crystal  system  method  remark  result
amorphous indium gallium oxide with an atomic In:Ga ratio of 1:5  O vacancy holding one H (charge 0; as H on metal; the missing O was bonded to 1 In and 2 Ga; nearest metals Ga at 1.9 Å, In at 2.2 Å, Ga at 2.3 Å, Ga at 3.1 Å and Ga at 3.5 Å)  HSE06 on r2SCAN geometries  not checked against measurements; a learned potential made the glass; this form is never the stable one in HSE06  standard deviation σ of the entire In, Ga and H hyperfine pattern in ESR 399.2 mT; standard deviation of the full EPR spectrum due to In, Ga and H hyperfine splittings excluding the largest-contributing nucleus 20.4 mT; fractional spin participation ratio in a supercell of approximately 180 atoms 0.033
amorphous multicomponent oxide with In, Ga and Zn cations in a mole ratio of 5:1:6  O vacancy with one H 2.7 Å away (charge 0; as H on metal; the missing O was bonded to 2 In and 2 Zn; the metals nearest to the vacant site are In at 2.0 Å, Zn at 2.0 Å, In at 2.2 Å, Zn at 2.7 Å and Ga at 3.6 Å)  LAK on r2SCAN geometries  not checked against measurements; a learned potential made the glass; this form is never the stable one in HSE06  standard deviation σ of the entire In, Ga and H hyperfine pattern in ESR 504.7 mT; standard deviation of the full EPR spectrum due to In, Ga and H hyperfine splittings excluding the largest-contributing nucleus 14.9 mT; fractional spin participation ratio in a supercell of approximately 160 atoms 0.030
amorphous multicomponent oxide with In, Ga and Zn cations in a mole ratio of 1:1:2  O vacancy holding one H (charge 0; as H on metal; the missing O was bonded to 1 In, 1 Ga and 2 Zn; nearest metals In at 1.6 Å, Zn at 2.3 Å, Zn at 2.4 Å, Ga at 2.4 Å and Ga at 3.5 Å)  LAK on r2SCAN geometries  not checked against measurements; a learned potential made the glass; this form is never the stable one in HSE06  standard deviation σ of the entire In, Ga and H hyperfine pattern in ESR 400.1 mT; standard deviation of the full EPR spectrum due to In, Ga and H hyperfine splittings excluding the largest-contributing nucleus 5.8 mT; fractional spin participation ratio in a supercell of approximately 160 atoms 0.048
amorphous gallium zinc oxide with an atomic Ga:Zn ratio of 5:1  O vacancy with one H 2.3 Å away (charge 0; as H on metal; the missing O was bonded to 3 Ga; the metals nearest to the vacant site are Ga at 1.6 Å, Ga at 1.7 Å, Ga at 1.9 Å, Zn at 3.2 Å and Ga at 3.3 Å)  r2SCAN meta-GGA  not checked against measurements; a learned potential made the glass; this form is never the stable one in HSE06  standard deviation σ of the entire In, Ga and H hyperfine pattern in ESR 71.5 mT; standard deviation of the full EPR spectrum due to In, Ga and H hyperfine splittings excluding the largest-contributing nucleus 29.0 mT; fractional spin participation ratio in a supercell of approximately 170 atoms 0.045
amorphous multicomponent oxide with In, Ga and Zn cations in a mole ratio of 1:3:6  O vacancy holding one H (charge 0; as H on metal; the missing O was bonded to 2 Ga and 2 Zn; nearest metals Zn at 2.0 Å, Zn at 2.1 Å, Ga at 2.1 Å, Ga at 2.3 Å and Zn at 3.1 Å)  LAK on r2SCAN geometries  not checked against measurements; a learned potential made the glass; this form is never the stable one in HSE06  standard deviation σ of the entire In, Ga and H hyperfine pattern in ESR 56.0 mT; standard deviation of the full EPR spectrum due to In, Ga and H hyperfine splittings excluding the largest-contributing nucleus 10.3 mT; fractional spin participation ratio in a supercell of approximately 150 atoms 0.050
amorphous gallium zinc oxide with an atomic Ga:Zn ratio of 1:1  O vacancy holding one H (charge 0; as H on metal; the missing O was bonded to 2 Ga and 1 Zn; nearest metals Ga at 1.7 Å, Ga at 1.9 Å, Zn at 2.3 Å, Zn at 3.0 Å and Zn at 3.3 Å)  r2SCAN meta-GGA  not checked against measurements; a learned potential made the glass; it may ionize in a larger cell; this form is never the stable one in HSE06  standard deviation σ of the entire In, Ga and H hyperfine pattern in ESR 44.4 mT; standard deviation of the full EPR spectrum due to In, Ga and H hyperfine splittings excluding the largest-contributing nucleus 26.7 mT; fractional spin participation ratio in a supercell of approximately 160 atoms 0.057
amorphous multicomponent oxide with In, Ga and Zn cations in a mole ratio of 1:1:4  O vacancy holding one H (charge 0; as H on metal; the missing O was bonded to 1 In and 2 Zn; nearest metals Zn at 1.6 Å, In at 2.1 Å, In at 2.5 Å, Ga at 3.0 Å and Zn at 3.0 Å)  LAK on r2SCAN geometries  not checked against measurements; a learned potential made the glass; this form is never the stable one in HSE06  standard deviation σ of the entire In, Ga and H hyperfine pattern in ESR 780.2 mT; standard deviation of the full EPR spectrum due to In, Ga and H hyperfine splittings excluding the largest-contributing nucleus 3.1 mT; fractional spin participation ratio in a supercell of approximately 160 atoms 0.026
amorphous multicomponent oxide with In, Ga and Zn cations in a mole ratio of 10:1:1  O vacancy (charge +1; the missing O was bonded to 2 In and 1 Ga; nearest metals In at 1.8 Å, In at 2.2 Å, Ga at 2.8 Å, In at 3.2 Å and In at 3.5 Å)  HSE06 on r2SCAN geometries  not checked against measurements; a learned potential made the glass; it may ionize in a larger cell; this form is never the stable one in HSE06  standard deviation σ of the entire In, Ga and H hyperfine pattern in ESR 477.1 mT; standard deviation of the full EPR spectrum due to In, Ga and H hyperfine splittings excluding the largest-contributing nucleus 21.0 mT; fractional spin participation ratio in a supercell of approximately 180 atoms 0.027